With r²SCAN ΔSCF on r²SCAN+rVV10 geometries, we obtain for a surface Ti atom (bonded to 5 N, and to Co of the adsorbate; 0.1 Å below the adsorbate-free surface's top heavy atom) beside intact adsorbed CoCp(CO)2 on pristine TiN(100) (areal coverage of 0.86 per square nanometer) (remark: its lab check passed, but had no case like this; partly dissociated, with a bond stretched by over 18%) a ΔE_B(Ti 2p3/2) relative to the substrate line of 0.19 eV, an initial-state contribution to the Ti 2p3/2 core-level shift relative to the substrate peak of 0.24 eV and a Ti 2p3/2 core-level shift from the substrate line (final-state part only) of -0.05 eV.